Computed values

gold(I) sulfide (space group Cmcm); r2SCAN; bulk-to-shear modulus ratio 5.80; longitudinal wave velocity 2.84 km/s; sound velocity v$_T$ (shear mode) 1.06 km/s; mean sound velocity v$_m$ 1.21 km/s; Debye temperature T$_D$ 125 K; minimum lattice thermal conductivity 0.33 W/(m K)
Rh$_5$Gd (space group P6/mmm); r2SCAN (remark: metallic, and in good metals electrons carry most of the heat); bulk-to-shear modulus ratio 2.41; longitudinal wave velocity 5.24 km/s; sound velocity v$_T$ (shear mode) 2.71 km/s; mean sound velocity v$_m$ 3.03 km/s; Debye temperature T$_D$ 353 K; minimum lattice thermal conductivity 0.91 W/(m K)